DFT results

Within r2SCAN, a neutral Ir vacancy in HfIrGe [P63mc] (36-atom cell, from the pure elements) is found to have a ΔE_f of 1.85 eV.